DFT results

- CaPd12 intermetallic [P6/mmm, hexagonal], cadmium-on-palladium substitution (15-fold site), 8.33% Cd-doped: WC (remark: doubtful) density of states within about 0.4 eV of the Fermi energy 1.297 states/eV per atom
- Ba5Sr4 [I4/mmm], neutral Sr vacancy, 27-atom cell: r2SCAN+SOC density of states within about 0.4 eV of the Fermi energy 1.460 states/eV per atom
- Al5GaN3As3 [P1, triclinic], neutral vacancy on the aluminum sublattice (next to 5 As), 24 atoms/cell: DFT-r2SCAN density of states within about 0.4 eV of the Fermi energy 0.192 states/eV per atom
- BaAuZnIn intermetallic [R3m, rhombohedral]: AM05 density of states within about 0.4 eV of the Fermi energy 0.654 states/eV per atom
- BaPd3Ge (barium palladium germanide) [Imma, orthorhombic], arsenic-on-germanium substitution, substituted fraction x = 1/6: r2SCAN+rVV10 density of states within about 0.4 eV of the Fermi energy 0.390 states/eV per atom
- Hf4VC5 (hafnium vanadium carbide) [I4/mmm, tetragonal], neutral vacancy on the hafnium sublattice (site 2 of 2), 50 atoms/cell: DFT-r2SCAN density of states within about 0.4 eV of the Fermi energy 0.292 states/eV per atom
- La2AgCu3Al4 intermetallic [P-4m2, tetragonal]: HISS density of states within about 0.4 eV of the Fermi energy 0.488 states/eV per atom
- Rh2Ga5 [C2/c]: DFT-HSE06 density of states within about 0.4 eV of the Fermi energy 0.180 states/eV per atom
- Pd4Sr2PSb3 [P-4m2, tetragonal], tin-on-antimony substitution (4-fold site), substituted fraction x = 1/12: DFT-HSE06 density of states within about 0.4 eV of the Fermi energy 0.407 states/eV per atom
- Mg5In2Ga intermetallic [C2/m, monoclinic], neutral vacancy on the magnesium sublattice (next to 4 Ga and 8 Mg), 32 atoms/cell: r2SCAN+SOC density of states within about 0.4 eV of the Fermi energy 0.352 states/eV per atom
- Ru5Rh2Al7 intermetallic [P2/m, monoclinic], silicon-on-aluminum substitution (site 3 of 4), substituted fraction x = 1/14: DFT-PBEsol density of states within about 0.4 eV of the Fermi energy 0.559 states/eV per atom
- C16 CuAl2, zirconium-on-aluminum substitution, 25% Zr-doped: DFT-PBEsol density of states within about 0.4 eV of the Fermi energy 0.515 states/eV per atom
- Ca2RuSi2 [C2/m]: HISS density of states within about 0.4 eV of the Fermi energy 0.364 states/eV per atom
- WRu2Ni [P4/mmm], Co substituting for Ni, 1 in 8: r2SCAN+SOC density of states within about 0.4 eV of the Fermi energy 0.618 states/eV per atom
- NbRhPtCu intermetallic [I-4m2, tetragonal], iron-on-rhodium substitution, substituted fraction x = 1/8: r2SCAN+rVV10 density of states within about 0.4 eV of the Fermi energy 0.426 states/eV per atom, spin polarization near EF -6.84 %, net spin magnetisation per cell 1.855 Bohr magnetons, largest local magnetic moment (spin contribution) 2.593 Bohr magnetons
- ordered TaSe1.75S0.25 [Pm, monoclinic]: r2SCAN+D3(BJ) (remark: doubtful: the cells may differ in a second way, such as a distortion that only some of them made, so their differences needn't come from the stated change) density of states within about 0.4 eV of the Fermi energy 0.509 states/eV per atom, excess enthalpy over a mechanical mixture of R3m TaSe2 and R3m TaS2 0.397 meV atom⁻¹